Simulation summary

Within DFT-PBEsol, tetragonal Au4Si (I-42m) is found to have an atomic volume of 17.5 A^3/atom.